Compound & Symmetry & System & Functional & Result \\
\hline
Ir3NiSi2 & P-4m2 & arsenic atom occupying a silicon lattice site, 1 in every 8 substituted & r2SCAN+SOC & near-Fermi-level density of states (DOS, window half-width ≈ 0.4 eV) 0.552 states/eV per atom \\
VCr2Co3Rh2 & C2/m & - & PBEsol & near-Fermi-level density of states (DOS, window half-width ≈ 0.4 eV) 1.167 states/eV per atom; spin polarization near EF 18.48 %; largest single-site spin moment (m_max) 0.797 μB; mixing energy relative to VCr2Rh5 and VCr2Co5 in the I4/mmm structure 30.69 meV per atom \\